calcium fluoride (Fm-3m), point defect Hf(Ca), 1/8 substitution by PBE0 -> computed widest gap near the Fermi level 8.034 eV, computed gap between filled and empty levels 1.652 eV, net spin moment of the cell 2 μB, largest spin moment on one atom 1.023 μB; vs observed: undoped CaF2 (Fm-3m): band gap = 12.6 eV
Sc5ZrSb6 (C2/m) by DFT (r2SCAN) -> lattice constant a 7.185 Å, lattice constant b 12.46 Å, lattice constant c 7.189 Å, density 5.728 g/cm³, mean distance to the nearest neighbour 2.933 Å, β of the conventional cell 109.4 °
InAlS2 (C2/m), (110) surface, 5.1 Å film by HSE06+BSE -> binding energy of the lowest direct exciton 1.420 eV, energy of the lowest bright exciton 2.372 eV
In2SnGeGa2Te6 (Amm2) by PET-OMAD-S (machine-learned potential) -> formation energy -0.2 eV per atom
MnCoFe2Pt4Pd2Ni2 (Pm) by DFT (PBEsol) -> formation energy -0.1 eV per atom
Mo2C (Pbcn), (110) surface, 11.1 Å film by HISS -> density of states within about 0.2 eV of the Fermi level 0.406 states/eV per atom
YPdAuIn (F-43m) by hybrid DFT (HSE06) -> density of states within about 0.2 eV of the Fermi level 0.437 states/eV per atom, mean Fermi velocity 7.821 10⁵ m/s
Ti3VAl2C2 (P-3m1) by rev-vdW-DF2 -> density of states within about 0.4 eV of the Fermi level 0.467 states/eV per atom
Rb2WClI2Br3 (Fmm2) by hybrid DFT (HSE06) (remark: doubtful: it includes the strain energy of another functional's geometry) -> formation energy -1.1 eV per atom
MgCd2SeTe2 (C2), neutral point defect Vac(Mg), vs. pure elements, 24 atoms/cell by PET-OMAD-S (machine-learned potential) -> formation energy 3.0 eV
ScGeTe3 (P2_1/m), free-standing 2D crystal, 1-layer-thick film by r2SCAN+rVV10 -> mean distance to the nearest neighbour 2.778 Å, height between the outermost atoms 7.004 Å, lattice constant a 3.936 Å, lattice constant b 7.276 Å
(100) Mg3Ir2Cu surface (Cmmm), 4.3 Å slab by DFT (r2SCAN) -> work function 3.3 eV
scandium oxyiodide, point defect Br(I) (2-fold site) in a sheet, dopant: Br, 25% by r2SCAN+SOC (remark: doubtful) -> ionization energy 6.0 eV
PdNiGeSi (Pmn21), (100) surface, 10.0 Å film by DFT (r2SCAN) -> mean distance to the nearest neighbour 2.336 Å, distance between the film's outermost nuclei 8.500 Å, shortest distance between two atoms 2.193 Å
Hf2ZrPdNiCuAl3 (Pm) by HISS+SOC -> density of states within about 0.4 eV of the Fermi level 0.402 states/eV per atom
La3Ir2PtSn3 (P31m), point defect In(Sn), 1/9 substitution by DFT (r2SCAN) -> substitution energy 0.3 eV
W2S3Te (C2/m), sheet, 2 layers by HSE06+D3(BJ) -> ionization energy 4.6 eV
PdNiIn4 (Fmmm), point defect Pb(In), 1/16 substitution by DFT (PBEsol) -> density of states within about 0.4 eV of the Fermi level 0.475 states/eV per atom
CaRhAl5 (P4/mmm), La substituting for Ca, 1 in 4 by HSEsol -> density of states within about 0.4 eV of the Fermi level 0.259 states/eV per atom
ordered NiGe0.25Si0.75 (Pmn2_1) by DFT (PBEsol) -> volume 12 Å³ per atom
Mo2S3Se (Pmc21), neutral Cu interstitial, 24-atom cell, from the pure elements by DFT-LDA (remark: doubtful: it includes the strain energy of another functional's geometry) -> formation energy 0.9 eV
AuInSn (F-43m) by DFT (PBEsol) (remark: without LO-TO splitting) -> highest zone-center phonon 115 cm⁻¹
ordered SnS0.5Se1.5 (R-3m), free-standing 2D crystal, 1-layer-thick film by MS-B86bl (remark: doubtful: it includes the strain energy of another functional's geometry) -> formation energy -0.3 eV per atom
(010) Mg2Pt3Al surface (Cmmm), 12.3 Å slab by v2-sregTM -> density of states within about 0.2 eV of the Fermi level 0.360 states/eV per atom